crystal, space group, method, result
tetragonal NbBa4As4, "P42/nmc, #137", HSE06, max abs(m) in Nb atomic spheres 0.22 Bohr magnetons
rhombohedral ZnCd3Cs2F12, "R-3m, #166", HSE06, max abs(m) in Zn atomic spheres 0.23 Bohr magnetons; max abs(m) in F atomic spheres 0.15 Bohr magnetons; max abs(m) in Cd atomic spheres 0.10 Bohr magnetons
trigonal VSnRbCl6, "P312, #149", HSE06, max abs(m) in V atomic spheres 1.77 Bohr magnetons
rhombohedral MnHgCl6, "R-3m, #166", HSE06, max abs(m) in Mn atomic spheres 3.22 Bohr magnetons
monoclinic Ti4RhS8, "C2/m, #12", HSE06, max abs(m) in Rh atomic spheres 0.51 Bohr magnetons
triclinic W4PCl11, "P1, #1", HSE06, max abs(m) in W atomic spheres 1.54 Bohr magnetons
Mn2CrTaO6, R3, HSE06, max abs(m) in Mn atomic spheres 4.18 Bohr magnetons; max abs(m) in Cr atomic spheres 2.44 Bohr magnetons
rhombohedral IrHgF6, "R-3, #148", HSE06, max abs(m) in Ir atomic spheres 0.55 Bohr magnetons